{"compound": "PbSeSnTe", "space_group": "#129", "system": "under biaxial strain of -1.5% in the (001) plane", "method": "rev-vdW-DF2", "strain perpendicular to the (001) plane [%]": 0.114}
{"compound": "Pd₅ZnBi intermetallic", "space_group": "#123", "system": "under biaxial strain of +2% in the (001) plane", "method": "r2SCAN", "strain perpendicular to the (001) plane [%]": -2.869}
{"compound": "Ir₅Ni₃ intermetallic", "space_group": "#119", "system": "under biaxial strain of -0.8% in the (001) plane", "method": "r2SCAN", "strain perpendicular to the (001) plane [%]": 0.840}
{"compound": "niobium digermanide", "space_group": "#139", "system": "under biaxial strain of -0.75% in the (001) plane", "method": "r2SCAN", "strain perpendicular to the (001) plane [%]": 0.327}
{"compound": "TaW5Mo4", "space_group": "P4/mmm", "system": "-1.5% biaxial strain in the (001) plane", "method": "r2SCAN", "strain perpendicular to the (001) plane [%]": 1.201}
{"compound": "Ag₆GeO₈S", "space_group": "#141", "system": "under biaxial strain of +1% in the (001) plane", "method": "r2SCAN", "strain perpendicular to the (001) plane [%]": -1.279}
{"compound": "Fe6Ga2N", "space_group": "P4/mmm", "system": "+2.4% biaxial strain in the (001) plane", "method": "PBEsol", "strain perpendicular to the (001) plane [%]": -3.671}
{"compound": "Zn₂VSe₄ (zinc vanadium selenide)", "space_group": "#82", "system": "under biaxial strain of -1.2% in the (001) plane", "method": "r2SCAN", "strain perpendicular to the (001) plane [%]": 1.389}